First-principles data

BH3* → BH2* + H* on Mo(110) precovered with 23.2 B/nm² (1.12 nm² cell) was studied in harmonic transition-state theory on r2SCAN+rVV10//rev-vdW-DF2 (remark: the same calculation in rev-vdW-DF2 missed its lab check on clean surfaces' barriers; an adsorbed state may be short-lived), where its log10 of the backward rate constant in site⁻¹ s⁻¹ at 300 °C and unit coverages equals 8.6.